[HSE06 hybrid DFT] Ba4RhAsBrCl [P2/m] (remark: doubtful: it includes the strain energy of another functional's geometry): alloy formation enthalpy from the P2/m parent compounds Ba4RhAsBr2 and Ba4RhAsCl2 = -1.413 meV/atom